Computed values

r²SCAN gives monoclinic C3 S6 Ta6 Y1 (space group C2/m, #12) a resistivity times mean free path along worst axis of 202 ×10⁻¹⁶ Ω m².

r²SCAN predicts that orthorhombic Ga3 Mo1 Ti2 (space group Cmmm, #65) has a mean Bader basin volume (Ti) of 11.2 Å³, a mean Bader basin volume (Mo) of 18.1 Å³ and a mean Bader basin volume (Ga) of 17.3 Å³.

r²SCAN predicts that tetragonal Be2 Ta3 (space group P4/mbm, #127) has a volume of 14 Å³ per atom.

r2SCAN+rVV10 gives rhombohedral Ca1 Cl6 K4 (space group R-3c, #167) a formation energy of -2.4 eV per atom.